First-principles data

Task: estimate the r2SCAN result for fluorite-type silicon(IV) oxide (remark: doubtful: it includes the strain energy of another functional's geometry).
Answer: total energy with respect to the P3221 structure 1306 meV per atom